Within optB86b-vdW, AuMg3Zn2 (Amm2) is found to have an average DOS within approximately ±0.4 eV of the Fermi level of 0.255 states/eV per atom.
Within PBEsol, Sr2BeAs2 (Cmc21, No. 36) (in the unit cell of Sr2BeP2) (remark: without LO-TO splitting) is found to have an ω_max(Γ) of 542 1/cm.
Within HSE06, ordered Cd0.6Mg0.4Se (R3m, No. 160) (+1.2% shear deformation between [1-100] and [11-20]) is found to have a calculated energy gap of 1.91 eV.
Within PBEsol+DMFT, Ru4NiRh3P4 (P-43m, No. 215) is found to have a highest long-lived on-site d-electron moment in the paramagnetic (PM) phase of 0.167 Bohr magnetons, a maximum equal-time d-shell moment of 1.484 Bohr magnetons and an effective mass enhancement of 1.173.
Rb3Al2GaBi3H3 (R3) was studied in MN15-L, where its calculated min. direct gap equals 0.706 eV.
Within SOGGA11, Ti3C2N (Immm, No. 71) is found to have a V/N of 10.1 A^3/atom.
Within BEEF-vdW, ordered SrNiSi2.5Ge0.5 (Amm2, No. 38) (external pressure of 4 GPa) is found to have a V/N of 17.0 A^3/atom.
MgAl2TiO6 (R3, No. 146) was studied in AM05, where its hole effective mass m_h* harmonically averaged over directions equals 1.838 m₀.